Computed values

CaPdPtGe2 in Cmme, Ge-site Si (5-fold site), 1 out of 12 | r2SCAN | lattice constant a 6.096 Å | lattice constant b 6.114 Å | lattice constant c 10.02 Å | mean distance from the doped site to its 5 nearest neighbours 2.417 Å | change in volume per atom -0.620 %
Ti3Al7 in P-1 | r2SCAN | lattice constant a 3.894 Å | lattice constant b 5.636 Å | lattice constant c 7.497 Å
Pt5Se9Te in P3m1 | r2SCAN+D3(BJ) | lattice constant a 3.762 Å | lattice constant c 26.10 Å
YTa3N6 in P2_1/m, N-site P (site 1 of 6), 4.17% P-doped | r2SCAN | lattice constant a 8.758 Å | lattice constant b 3.188 Å | lattice constant c 8.847 Å | mean distance from the doped site to its 5 nearest neighbours 2.598 Å | change in volume per atom 3.429 %
WMoSSe3 in P2/m | r2SCAN+D3(BJ) | lattice constant a 5.654 Å | lattice constant b 3.265 Å | lattice constant c 12.91 Å
In3Al3NP5 in P3m1 | r2SCAN | lattice constant a 3.912 Å | lattice constant c 19.26 Å
Mg3ZnSi2O8 in P-3m1 | r2SCAN | lattice constant a 5.930 Å | lattice constant c 4.780 Å
CsPb2F5 in I4/mmm | HSE06 | lattice constant a 4.762 Å | lattice constant c 14.70 Å
MgCd2Te3 in P2_1 | r2SCAN | lattice constant a 4.618 Å | lattice constant b 7.552 Å | lattice constant c 12.19 Å
SrLa3Al8 in Cm | r2SCAN | lattice constant a 9.987 Å | lattice constant b 5.766 Å | lattice constant c 9.986 Å
ScNi2Ga in Fm-3m, Sc-site Hf, 1 out of 8 | r2SCAN | lattice constant a 5.992 Å | mean distance from the doped site to its 8 nearest neighbours 2.584 Å | change in volume per atom 0.264 %
CaMg4Ge3 in P4/mmm | r2SCAN | lattice constant a 4.462 Å | lattice constant c 8.764 Å | density 3.380 g/cm³ | mean distance to the nearest neighbour 2.745 Å | mean distance from Ca to its 16 nearest neighbours 3.479 Å
rhombohedral BaBiO3 in R-3, Mg substituting for Bi (site 1 of 2), 1 in 6 | r2SCAN | lattice constant a 6.056 Å | lattice constant c 14.84 Å | mean distance from the doped site to its 6 nearest neighbours 2.140 Å | change in volume per atom -5.252 %
ThSi2-type yttrium disilicide | r2SCAN | lattice constant a 3.996 Å | lattice constant c 14.40 Å; vs measured: a = 4.04, c = 13.42 Å (alpha-ThSi2 type)
CrAlF6 in R-3, Al-site Pb, 1 out of 4 | r2SCAN | lattice constant a 4.920 Å | lattice constant c 13.44 Å | mean distance from the doped site to its 6 nearest neighbours 2.215 Å | change in volume per atom 4.741 %
GaAlAs2 in P-3m1, Zn substituting for Ga, 1 in 9 | r2SCAN | lattice constant a 3.781 Å | lattice constant c 6.021 Å | mean distance from the doped site to its 6 nearest neighbours 2.676 Å | change in volume per atom -0.206 %
Mo2V2S7Se in P1 | r2SCAN+D3(BJ) | lattice constant a 3.183 Å | lattice constant b 5.528 Å | lattice constant c 12.51 Å
rutile-type ruthenia, Ru-site Er, 1 out of 8 | PBEsol | lattice constant a 4.560 Å | lattice constant c 3.088 Å | mean distance from the doped site to its 6 nearest neighbours 2.153 Å | change in volume per atom 4.094 %
BaSr8As6 in R-3 | PBEsol | lattice constant a 9.081 Å | lattice constant c 20.22 Å
gallium monophosphide, P-site Bi, 6.25% Bi-doped | HSE06 | lattice constant a 5.515 Å | mean distance from the doped site to its 4 nearest neighbours 2.620 Å | change in volume per atom 2.799 %
NbVMo2B4 in Amm2 | r2SCAN | lattice constant a 6.148 Å | lattice constant b 3.167 Å | lattice constant c 8.431 Å
Y2MnPt3Si4 in P-4m2, Mn-site Ni, 1 out of 4 | r2SCAN | lattice constant a 4.103 Å | lattice constant c 10.09 Å | mean distance from the doped site to its 4 nearest neighbours 2.362 Å | change in volume per atom 1.984 %
Ba8CuGa2 in C2/m | r2SCAN | lattice constant a 21.16 Å | lattice constant b 5.712 Å | lattice constant c 8.052 Å | β of the conventional cell 104.6 °
Mo3S3Se2Te in P3m1, Te-site Sb, 1 out of 4 | r2SCAN+D3(BJ) | lattice constant a 3.275 Å | lattice constant c 19.13 Å | mean distance from the doped site to its 3 nearest neighbours 2.762 Å | change in volume per atom -0.490 %
Zr2CoZn in P4/mmm, Zr-site Ti, 1 out of 16 | PBEsol | lattice constant a 3.201 Å | lattice constant c 6.455 Å | mean distance from the doped site to its 14 nearest neighbours 2.893 Å | change in volume per atom -1.113 %
MgLa2Cu4Si3 in P-4m2 | r2SCAN | lattice constant a 4.190 Å | lattice constant c 10.13 Å
In5Ga2P7 in R3m, Ga-site Si (site 1 of 2), 1 out of 6 | r2SCAN | lattice constant a 4.101 Å | lattice constant c 69.75 Å | mean distance from the doped site to its 4 nearest neighbours 2.333 Å | change in volume per atom 0.024 %
YCuO3 in Pnma, Y-site Ba, 1 out of 8 | r2SCAN | lattice constant a 6.309 Å | lattice constant b 6.992 Å | lattice constant c 5.286 Å | mean distance from the doped site to its 8 nearest neighbours 2.642 Å | change in volume per atom 3.625 %
SrSn2 in P-3m1 | r2SCAN | lattice constant a 4.582 Å | lattice constant c 5.461 Å
MnAl6 in Cmcm, Al-site Si (site 2 of 3), 4.17% Si-doped | r2SCAN | lattice constant a 7.461 Å | lattice constant b 6.375 Å | lattice constant c 8.730 Å | mean distance from the doped site to its 11 nearest neighbours 2.726 Å | change in volume per atom -0.800 %
hexagonal Ni3In, In-site Y, 1 out of 6 | PBEsol | lattice constant a 5.313 Å | lattice constant c 4.168 Å | mean distance from the doped site to its 12 nearest neighbours 2.713 Å | change in volume per atom 1.896 %
Y4Zn3Al in R-3m | r2SCAN | lattice constant a 5.059 Å | lattice constant c 24.81 Å